Compound; Symmetry; System; Functional; Result
SbS24Cl3; R3m; 121Sb Mössbauer spectrum; r2SCAN+rVV10; "δ(Sb) relative to InSb -5.68 mm/s; Sb quadrupole coupling constant 11.41 mm/s; EFG tensor eigenvalue V_zz for Sb -26.0 ×10²¹ V/m²; η of the EFG at Sb 0.00"
triclinic C7H12ClNO3S; P-1, triclinic; -; r2SCAN+rVV10; "average volume of carbon atoms by Bader partitioning 9.2 Å^3; average volume of hydrogen atoms by Bader partitioning 4.6 Å^3; average volume of oxygen atoms by Bader partitioning 17.3 Å^3; average volume of nitrogen atoms by Bader partitioning 13.3 Å^3; average volume of sulfur atoms by Bader partitioning 24.9 Å^3; average volume of chlorine atoms by Bader partitioning 33.3 Å^3"